Simulation summary

Formula, Space group, Case, Functional, Result
wurtzite aluminium nitride, "P6₃mc, no. 186", "point defect C_N, charge 0, spin 1/2, about Cs symmetry, nucleus: Al with 4 N at 1.89 to 1.91 Å, 2.98 Å from the atom with the most spin", HSE, quadrupole coupling constant C_Q(²⁷Al) 2.77 MHz; EFG asymmetry (V_xx − V_yy)/V_zz 0.32; atomic spin population (Voronoi partitioning) 0.000 electrons; p contribution to the site's PAW-sphere spin magnetisation -0.001 electrons
α-aluminium oxide, "R3̄c, no. 167", "point defect Zr_Al, charge 0, spin 1/2, about C1 symmetry, nucleus: Al with 6 O at 1.80 to 2.00 Å, 3.25 Å from the atom with the most spin", PBEsol on HSE06 geometries, quadrupole coupling constant C_Q(²⁷Al) -4.31 MHz; atomic spin population (Voronoi partitioning) 0.007 electrons